First-principles data

## WOCl3 on Si-terminated tetragonal WSi2(112) at an initial Si adatom coverage of 14.5 × 10¹⁴ cm⁻², slab area 1.24 × 10⁻¹⁴ cm² per cell
rev-vdW-DF2 results
remark: the surface itself rearranges; the layer rearranges into a lower form than its reference; the search may have missed a lower arrangement of the layer
net adsorbate charge (Bader partitioning of the electron density): -1.50 e
work function shift upon adsorption: 0.22 eV
maximum harmonic vibrational wavenumber of the adsorbate: 620 cm^-1